Calculated properties

- intermetallic FeCo6Al3 (#11): DFT (r2SCAN) ΔE_f -0.34 eV atom⁻¹
- Ba11Sr4LaO16 (barium strontium lanthanum oxide) (#139): r2SCAN0 ΔE_f -2.79 eV atom⁻¹
- SnGeTe3 (#14): DFT (r2SCAN) ΔE_f -0.12 eV atom⁻¹
- MgC2 (P42/mnm): hybrid DFT (HSE06) ΔE_f 0.41 eV atom⁻¹; vs measured: formation enthalpy 87.864 kJ/mol (298 K)
- Zn17RhW18N36 (zinc rhodium tungsten nitride) (#12): r2SCANh ΔE_f -0.39 eV atom⁻¹
- Nb2O3 (C2/c): DFT (r2SCAN) ΔE_f -2.56 eV atom⁻¹
- Sr15Cu8MgIr8O48 (P1): r2SCAN+U ΔE_f -1.87 eV atom⁻¹
- arsenolite (arsenic trioxide): r2SCAN+rVV10 ΔE_f -1.29 eV atom⁻¹; vs measured: formation enthalpy -314 kcal/mol (octahedral, 298 K)